DFT results

AlInGa4P4As2 (space group Cm), (010) surface, 17.8 Å film; HSE06@PBE; calculated lowest direct bandgap: 1.890 eV